Crystal, Symmetry, Case, Functional, Remark, Result
Ba2Si5N8, Pmn21, "S on N's site, site 2a at 0 0.8 0.84", r2SCAN with HSE06 band edges, further charges may be stable, unpaired electron count at charge +1 0.00; unpaired electron count at charge 0 1
MgFe2O4, Fd-3m, "(110) surface, ending in half a plane of O over half a plane of Fe, half a plane of O and MgFeO2", r2SCAN+U, -, energy of occupied surface states above the valence band maximum 0.48 eV; mean tensile surface stress (τ11 + τ22)/2 -0.6 N/m
barium metasilicate (BaSiO3), P212121, Al dopant on a Si site (AlSi), HSE06, -, E(+1/0) - E_VBM 1.09 eV; E_CBM - E(+1/0) 5.30 eV; E(0/-1) - E_VBM 1.32 eV; E_CBM - E(0/-1) 5.07 eV
CuAu-ordered InGaP2, P-4m2, P vacancy, HSE06, -, free-to-bound emission linewidth at 300 K (hole capture in charge state 0) 0.37 eV
Ca5Bi3F, I4/mcm, "C dopant on a Bi site (CBi), 8h site at (0.34, 0.84, 0), under the most favorable growth conditions for the defect", r2SCAN+rVV10 with HSE06 band edges, -, E_form (EF at midgap) 2.19 eV
CuIn0.875Ga0.125Se2, I-42d, random alloy, HSE06, -, calculated fundamental gap including spin–orbit effects 0.78 eV; calculated bowing constant of the band gap 0.04 eV
Si2N2O, Cmc21, "He migration by the interstitial mechanism, orthorhombic, charge 0", HSE06, -, migration energy barrier along the [0 0 1] direction 0.23 eV
monoclinic zirconia, -, "interstitial Mg diffusion, doubly positive", r2SCAN, -, E_mig for 3D diffusion 2.53 eV